(0001)-oriented wurtzite-type Al0.86B0.14N between Ti(0001) electrodes at zero bias, 8 cation planes thick, ordered alloy with zigzag chains of the rarer cation, hcp Ti strained to fit the film, single domain
functional: LDA on r²SCAN+rVV10 geometries
remark: not checked against measurements; an electrode reconstructed; an interface reacted
out-of-plane internal field E_int in the film (positive if parallel to the polarization): 0.1 MV/cm

(001)-oriented polar orthorhombic Hf0.5Zr0.5O2 film (space group Pca2_1) between two short-circuited RhAl(110) electrodes, 8 cation planes thick, ordered alloy, CsCl-type RhAl strained to fit the film, abrupt single-domain model, polarization counted from cubic fluorite
functional: TASK on r²SCAN+rVV10 geometries
remark: not checked against measurements
out-of-plane internal field E_int in the film (positive if parallel to the polarization): 4.1 MV/cm

a shorted capacitor of polar (Pca21) ZrO2 (001) between Si-ended NiSi2(001) electrodes, 8 cation planes thick, fluorite-type NiSi2 strained to fit the film, abrupt single-domain model, polarization counted from cubic fluorite
functional: self-consistent HSE06 on r²SCAN+rVV10 geometries
remark: not checked against measurements; the electrode is strained by up to 5.8%; an electrode reconstructed; a hybrid is unreliable in the metal
out-of-plane internal field E_int in the film (positive if parallel to the polarization): -1.2 MV/cm

a shorted capacitor of polar (Pca21) Hf0.5Zr0.5O2 (001) between O-ended IrO2(100) electrodes, 8 cation planes thick, ordered alloy, rutile IrO2 strained to fit the film, abrupt single-domain model, polarization counted from cubic fluorite, with 1/2 N added for each outermost cation at its top interface, polarized away from the top interface
functional: TASK on r²SCAN+rVV10 geometries
remark: not checked against measurements; an electrode reconstructed
out-of-plane internal field E_int in the film (positive if parallel to the polarization): -8.3 MV/cm

MIM capacitor of t-phase (P42/nmc) Hf0.5Zr0.5O2 (100) with its Ta-terminated TaN(111) top and bottom electrodes shorted, 8 cation planes thick, ordered alloy, clamped to the polar phase's lattice, pseudocubic indices, fourfold axis in the plane along the polar phase's long axis, rock-salt TaN strained to fit the film, abrupt single-domain model
functional: r²SCAN+rVV10
remark: not checked against measurements; some inner layers became distorted; an electrode reconstructed; rough, as the potential in the film isn't linear
electric field across the film thickness (magnitude): 0.3 MV/cm

a shorted capacitor of polar (Pca21) ZrO2 (111) between Ru(0001) electrodes, 6 cation planes thick, hcp Ru strained to fit the film, abrupt single-domain model, polarization counted from cubic fluorite, with 1 O removed for each outermost cation at its top interface, polarized away from the top interface
functional: PBEsol on r²SCAN+rVV10 geometries
remark: not checked against measurements
out-of-plane internal field E_int in the film (positive if parallel to the polarization): 2.3 MV/cm

w-Al0.67Sc0.33N(0001) capacitor (Mo(110) electrodes, shorted, V = 0), 8 cation planes thick, ordered alloy with zigzag chains of the rarer cation, bcc Mo strained to fit the film, single domain, with In in place of all the outermost cations at its top interface, polarized toward the top interface
functional: LDA on r²SCAN+rVV10 geometries
remark: not checked against measurements; an interface reacted
out-of-plane internal field E_int in the film (positive if parallel to the polarization): 1.1 MV/cm

a shorted capacitor of tetragonal (P42/nmc) Hf0.5Zr0.5O2 (100) between Ni(001) electrodes, 8 cation planes thick, ordered alloy, clamped to the polar phase's lattice, pseudocubic indices, fourfold axis in the plane along the polar phase's long axis, fcc Ni strained to fit the film, abrupt single-domain model
functional: PBEsol on r²SCAN+rVV10 geometries
remark: not checked against measurements
electric field across the film thickness (magnitude): 0.0 MV/cm

a shorted capacitor of wurtzite Al0.75Y0.25N (0001) between W(110) electrodes, 8 cation planes thick, ordered alloy with zigzag chains of the rarer cation, bcc W strained to fit the film, single domain
functional: r²SCAN+rVV10
remark: not checked against measurements; the electrode is strained by up to 5.4%; an interface reacted
out-of-plane internal field E_int in the film (positive if parallel to the polarization): 4.7 MV/cm

w-AlN(0001) capacitor (Pt(111) electrodes, shorted, V = 0), 8 cation planes thick, fcc Pt strained to fit the film, abrupt single-domain model, with 1/3 N added for each outermost cation at its top interface, polarized away from the top interface
functional: RPBE on r²SCAN+rVV10 geometries
remark: not checked against measurements; an electrode reconstructed
out-of-plane internal field E_int in the film (positive if parallel to the polarization): 5.0 MV/cm

wurtzite-type Al0.86B0.14N(0001) capacitor with V-terminated VN(111) electrodes at zero bias, 8 cation planes thick, ordered alloy with zigzag chains of the rarer cation, rock-salt VN strained to fit the film, single domain
functional: r²SCAN+rVV10
remark: not checked against measurements; an interface reacted; sensitive to spin
out-of-plane internal field E_int in the film (positive if parallel to the polarization): 1.6 MV/cm

(001)-oriented SrMoO3/P4mm-BaTiO3/SrMoO3 heterostructure with SrO-terminated electrodes under short-circuit boundary conditions, 17 cation planes thick, ending in TiO2, cubic perovskite SrMoO3 strained to fit the film, abrupt single-domain model
functional: PBEsol in Quantum ESPRESSO on r²SCAN+rVV10 geometries
remark: not checked against measurements; carriers spilled into the film in r2SCAN+rVV10, so barriers and fields reflect a pinned band edge, not the interface
out-of-plane internal field E_int in the film (positive if parallel to the polarization): -1.3 MV/cm

orthorhombic (Pca2_1) Hf0.5Zr0.5O2(001) ferroelectric capacitor with W(110) electrodes at zero bias, 8 cation planes thick, ordered alloy, bcc W strained to fit the film, abrupt single-domain model, polarization counted from cubic fluorite, with Ru in place of the metal of the electrode's first plane at its top interface, polarized toward the top interface
functional: PBEsol on r²SCAN+rVV10 geometries
remark: not checked against measurements; an electrode reconstructed
out-of-plane internal field E_int in the film (positive if parallel to the polarization): 4.7 MV/cm

shorted capacitor of tetragonal (P4mm) BaTiO3 (001) on SrO-ended SrRuO3(001) and under TiN(001), 17 cation planes thick, ending in TiO2, cubic perovskite SrRuO3 and rock-salt TiN strained to fit the film, abrupt single-domain model, polarized away from the top interface
functional: PBEsol on r²SCAN+rVV10 geometries
remark: not checked against measurements; the top electrode is strained by up to 6.1%; sensitive to the k-mesh; sensitive to spin; a band edge is near the Fermi level in r2SCAN+rVV10, so carriers may spill into the film
out-of-plane internal field E_int in the film (positive if parallel to the polarization): -0.1 MV/cm

wurtzite-type Ga0.67Sc0.33N(0001) capacitor with Zr-terminated ZrN(111) electrodes at zero bias, 8 cation planes thick, ordered alloy with zigzag chains of the rarer cation, rock-salt ZrN strained to fit the film, single domain
functional: LDA on r²SCAN+rVV10 geometries
remark: not checked against measurements; an interface reacted; carriers spilled into the film in r2SCAN+rVV10, so barriers and fields reflect a pinned band edge, not the interface
out-of-plane internal field E_int in the film (positive if parallel to the polarization): 6.7 MV/cm

short-circuited capacitor of (100)-oriented tetragonal ZrO2 (space group P42/nmc) with (110)-oriented rhodium electrodes, 8 cation planes thick, clamped to the polar phase's lattice, pseudocubic indices, fourfold axis in the plane along the polar phase's long axis, fcc Rh strained to fit the film, abrupt single-domain model
functional: RPBE on r²SCAN+rVV10 geometries
remark: not checked against measurements
electric field across the film thickness (magnitude): 0.0 MV/cm

shorted MIM structure with nickel-terminated NiAl(001) plates and a (001)-oriented P4mm PbZr0.5Ti0.5O3 insulator, 16 cation planes thick, ending in (Zr,Ti)O2 below and PbO above, ordered alloy, CsCl-type NiAl strained to fit the film, abrupt single-domain model, polarized toward the top interface
functional: LDA on r²SCAN+rVV10 geometries
remark: not checked against measurements
out-of-plane internal field E_int in the film (positive if parallel to the polarization): -2.0 MV/cm

(001)-oriented SrRuO3/P4mm-PbTiO3/SrRuO3 heterostructure with RuO2-terminated electrodes under short-circuit boundary conditions, 17 cation planes thick, ending in PbO, cubic perovskite SrRuO3 strained to fit the film, abrupt single-domain model, with La in place of all the outermost cations at its top interface, polarized away from the top interface, reached by spontaneous reversal from the opposite polarity
functional: r²SCAN+rVV10
remark: not checked against measurements; sensitive to spin; carriers spilled into the film in r2SCAN+rVV10, so barriers and fields reflect a pinned band edge, not the interface
out-of-plane internal field E_int in the film (positive if parallel to the polarization): -2.6 MV/cm

shorted metal-ferroelectric-metal structure of Pca2_1 ZrO2(001) with Ti-terminated TiN(111) as top and bottom electrodes, 8 cation planes thick, rock-salt TiN strained to fit the film, abrupt single-domain model, polarization counted from cubic fluorite, with 1 O added for each outermost cation at its top interface, polarized away from the top interface
functional: LDA on r²SCAN+rVV10 geometries
remark: not checked against measurements
out-of-plane internal field E_int in the film (positive if parallel to the polarization): -3.6 MV/cm

a shorted capacitor of polar (Pca21) HfO2 (001) between W(110) electrodes, 8 cation planes thick, bcc W strained to fit the film, abrupt single-domain model, polarization counted from cubic fluorite, with 1/2 O added for each outermost cation at its top interface, polarized toward the top interface
functional: r²SCAN+rVV10
remark: not checked against measurements
out-of-plane internal field E_int in the film (positive if parallel to the polarization): 1.7 MV/cm

orthorhombic (Pca2_1) ZrO2(001) ferroelectric capacitor with Mo(110) electrodes at zero bias, 8 cation planes thick, bcc Mo strained to fit the film, abrupt single-domain model, polarization counted from cubic fluorite, with 1/2 O removed and 1/2 F added for each outermost cation at its top interface, polarized away from the top interface
functional: PBEsol on r²SCAN+rVV10 geometries
remark: not checked against measurements
out-of-plane internal field E_int in the film (positive if parallel to the polarization): 0.2 MV/cm

shorted PbZr0.5Ti0.5O3-based FeCAP (P4mm phase, (001) orientation) with Pt(001) electrodes, 16 cation planes thick, ending in (Zr,Ti)O2 below and PbO above, ordered alloy, fcc Pt strained to fit the film, abrupt single-domain model, polarized toward the top interface
functional: r²SCAN+rVV10
remark: not checked against measurements
out-of-plane internal field E_int in the film (positive if parallel to the polarization): -0.7 MV/cm

shorted metal-insulator-metal capacitor with IrAl(110) electrodes and a wurtzite ZnO(0001) dielectric, 8 cation planes thick, CsCl-type IrAl strained to fit the film, abrupt single-domain model
functional: RPBE on r²SCAN+rVV10 geometries
remark: not checked against measurements; the electrode is strained by up to 6.5%; an electrode reconstructed; a band edge is near the Fermi level in r2SCAN+rVV10, so carriers may spill into the film
out-of-plane internal field E_int in the film (positive if parallel to the polarization): 1.8 MV/cm

Rh(111)/Pca2_1-Hf0.5Zr0.5O2(111)/Rh(111) junction in short circuit, 6 cation planes thick, ordered alloy, fcc Rh strained to fit the film, abrupt single-domain model, polarization counted from cubic fluorite, with 1/2 O added for each outermost cation at its top interface, polarized away from the top interface
functional: r²SCAN+rVV10
remark: not checked against measurements
out-of-plane internal field E_int in the film (positive if parallel to the polarization): -2.9 MV/cm